Simulation summary

Mn on the Al site at the Σ3 (111)[1-10] symmetric tilt grain boundary of CsCl-type NiAl, areal solute density 1.76 atoms/nm² by RPBE (remark: not checked against measurements) -> E_seg at the most stable site vs. the same site type in bulk NiAl (negative if bound) -0.06 eV